Computed values

At the MACE-MPA-0 (machine-learned potential) level, SrPbZr2O6 (strontium lead zirconium oxide) (I4mm) shows an atomic volume of 15.1 Å³ per atom. According to DFT (PBE), CsCl-type CaTl (Pm-3m) (+3.38% shear strain between [001] and [110]) has a lowest zone-centre optic mode frequency (negative when imaginary) of 114.5 1/cm. According to DFT-LDA, Na2MgZnAs2 (sodium magnesium zinc arsenide) (P-4m2) (-1% isotropic strain within the (001) plane) has an E(ε) − E(0) of 1.281 meV per atom and a direction-averaged in-plane stress σ_ip (positive for tension) of -1.021 GPa. According to DFT (PBEsol), Zn3HgSe2Te2 (Pmm2) (uniaxial strain ε = +0.5% along [100]) has a lowest zone-centre optic mode frequency (negative when imaginary) of 23.07 1/cm. At the DFT-LDA level, Al3P2As (P3m1) (uniaxially strained by +1.5% along [0001], zero transverse strain) shows a computed E_g (direct) of 2.419 eV. At the MACE-MPA-0 (machine-learned potential) level, TiMo3Al2C2 (titanium molybdenum aluminum carbide) (P3m1) (remark: without LO-TO splitting) shows a highest phonon wavenumber at q = 0 (without LO–TO splitting) of 579 1/cm. In experiments on unstrained Ru (hexagonal, P63/mmc), the band gap is 0 eV (a metal, no gap). At the DFT-LDA level, hcp Ru (P63/mmc) (+1% biaxial strain in the (0001) plane, other dimensions held) shows a computed band gap E_g of 0.00 eV. According to DFT-LDA, InS (indium sulfide) (P63/mmc) has an elastic tensor component C33 of 44.23 GPa, an elastic tensor component C44 of 11.06 GPa and a ν_H of 0.279.